## platinum digermanide (space group Pnnm, #58), (101) surface plane
r²SCAN results
adsorption energy E_ads of O at the r2SCAN level: 0.34 eV
energy of adsorption of CO (r²SCAN meta-GGA): -1.21 eV
r²SCAN adsorption energy difference ΔE_O − ΔE_CO: 1.555 eV

## ScNbFe4 (space group F-43m, #216), (111) surface plane
r²SCAN results
adsorption energy E_ads of O at the r2SCAN level: -2.56 eV
adsorption energy E_ads of C at the r2SCAN level: 0.91 eV
difference in adsorption energies (C minus O) at the r²SCAN level: 3.472 eV

## NdMn2 (space group Ama2), (010) surface
r²SCAN results
adsorption energy E_ads of O at the r2SCAN level: -2.78 eV
adsorption energy E_ads of N at the r2SCAN level: -2.05 eV
difference in adsorption energies (N minus O) at the r²SCAN level: 0.728 eV

## cubic antiperovskite Ca3AuN, (100) surface plane
r²SCAN results
adsorption energy E_ads of O at the r2SCAN level: -3.04 eV

## LiCo3Ga4 (space group Pmmm), (001) surface
r²SCAN results
adsorption energy E_ads of O at the r2SCAN level: -1.574 eV

## CaYPd6 (space group P4/mmm, #123), (112) surface plane
r²SCAN results
adsorption energy E_ads of O at the r2SCAN level: 0.00 eV
energy of adsorption of CO (r²SCAN meta-GGA): -2.46 eV
r²SCAN adsorption energy difference ΔE_O − ΔE_CO: 2.462 eV

## FeCo2 (space group P4/mmm), (110) surface
r²SCAN results
adsorption energy E_ads of O at the r2SCAN level: -0.856 eV

## inverse Heusler Fe2CoSi (space group F-43m, #216), (110) surface plane
r²SCAN results
adsorption energy E_ads of O at the r2SCAN level: -0.77 eV
adsorption energy E_ads of C at the r2SCAN level: 1.68 eV
difference in adsorption energies (C minus O) at the r²SCAN level: 2.451 eV

## Nb3Cu2 (space group I4/mmm, #139), (001) surface plane, slab: large
r²SCAN results
adsorption energy E_ads of O at the r2SCAN level: -1.697 eV